First-principles data

- cubic silicon (Si) in Fd-3m, [110] compression with full transverse and shear relaxation: r2SCAN lateral strain in the [001] direction at 0.8% axial compression 0.3 %, lateral strain in the [001] direction at 2% axial compression 0.7 %, lateral strain in the [001] direction at 4% axial compression 1.3 %, lateral strain in the [001] direction at 6% axial compression 1.9 %, lateral strain in the [001] direction at 8% axial compression 2.6 %, lateral strain in the [001] direction at 10% axial compression 3.1 %
- cubic indium(III) phosphide (InP) in F-43m, uniaxial tension along [111] superimposed on a constant hydrostatic pressure of 4 GPa, other stress components relaxed, stress and strain relative to the hydrostatic state: r2SCAN (remark: past the first instability in r2SCAN) ε_trans along [1-10] at ε_axial = +17.5% -3.1 %, ε_trans along [1-10] at ε_axial = +20% -3.1 %, ε_trans along [1-10] at ε_axial = +22.5% -3.0 %
- aluminum nitride (AlN) in P63mc, periodically ordered alloy containing 1 B_Al per 4 Al lattice sites, wurtzite phase, neutral Al3BN4 cell with P3m1 symmetry, B ordered in complete (0001) layers, under uniaxial tensile stress along [0001]: r2SCAN ε_trans (⊥ load, ⊥ [2-1-10]) at ε_axial = +1% -0.2 %, ε_trans (⊥ load, ⊥ [2-1-10]) at ε_axial = +2.5% -0.4 %, ε_trans (⊥ load, ⊥ [2-1-10]) at ε_axial = +5% -0.8 %, ε_trans (⊥ load, ⊥ [2-1-10]) at ε_axial = +7.5% -1.0 %, ε_trans (⊥ load, ⊥ [2-1-10]) at ε_axial = +10% -1.2 %, ε_trans (⊥ load, ⊥ [2-1-10]) at ε_axial = +12.5% -1.3 %